With DFT-PBEsol, we obtain for the point defect Co_Fe in Fe2 Mn1 Ni5 Pt2 in C2/m (site fraction 1/6) a unit cell dimension a of 8.013 Å, a b-axis length of 3.636 Å, a lattice parameter c of 8.111 Å, a ⟨d⟩ from the doped site to its 12 NNs of 2.529 Å and a ΔV_atom/V_atom of -0.512 %. Calculations on Au6 Pd1 Ti1 in C2/m with DFT (r2SCAN) yield a unit cell dimension a of 8.982 Å, a b-axis length of 4.088 Å and a lattice parameter c of 8.304 Å.